DFT results

compound	symmetry	system	method	result
trigonal CaMg2P2O8	P-3	-	DFT-PBEsol	lowest optical phonon at the zone centre (negative if imaginary) 80.15 cm⁻¹; mean electronic relative permittivity 2.539; long-wavelength refractive index (mean over directions) 1.594; birefringence (extraordinary less ordinary index) 0.002
trigonal CaLaPtCu	P3m1	-	PET-OMat-S (machine-learned potential)	lowest optical phonon at the zone centre (negative if imaginary) 68.74 cm⁻¹
tetragonal tungsten digermanide	I4/mmm	[110] axis strained uniaxially by +1%	BLYP	lowest optical phonon at the zone centre (negative if imaginary) 129.1 cm⁻¹
monoclinic CsAlTe2	C2/c	-	r²SCAN+D3(BJ)	lowest optical phonon at the zone centre (negative if imaginary) 24.94 cm⁻¹; mean electronic relative permittivity 4.498; long-wavelength refractive index (mean over directions) 2.121
tetragonal Y2ZnGeN4	I-4	-	PET-OMAD-S (machine-learned potential)	lowest optical phonon at the zone centre (negative if imaginary) 128.8 cm⁻¹
rutile vanadium(IV) oxide	-	uniaxial [110] strain of +2%, laterally clamped	DFT-PBEsol	lowest optical phonon at the zone centre (negative if imaginary) -245.2 cm⁻¹
tetragonal Ca2Zn3S4Se	I-4m2	-	DFT-PBEsol	lowest optical phonon at the zone centre (negative if imaginary) -31.70 cm⁻¹; mean electronic relative permittivity 5.281; long-wavelength refractive index (mean over directions) 2.298; birefringence (extraordinary less ordinary index) -0.027
tetragonal SrCuAsF	P4/nmm	-	DFT-r2SCAN	lowest optical phonon at the zone centre (negative if imaginary) 63.25 cm⁻¹